Simulation summary

crystal  symmetry  system  theory  remark  result
rhombohedral Bi2Te3  -  substitutional Se impurity at the Te site, on the 3a site with 6 Bi neighbours at a mean 3.27 Å, with the pure elements as reservoirs  hybrid DFT (HSE06)  not checked against measurements  formation energy with Fermi level in mid gap -0.21 eV; most stable charge with Fermi level in mid gap 0.00 e; formation energy with Fermi level at valence band top (charge 0) -0.21 eV
cubic Sc2O3  No. 206  interstitial Pt, with the pure elements as reservoirs  rev-vdW-DF2 with HSE06 band edges  a lower state may be missing; not checked against measurements  formation energy with Fermi level in mid gap 5.24 eV; most stable charge with Fermi level in mid gap 0.00 e